Simulation summary

Crystal	Space group	Theory	Net moment without 4f moments [μB per formula unit]
Tb6Br7	C2/m	r²SCAN+rVV10	0.00
green phase CuHo2BaO5	-	r²SCAN	0.00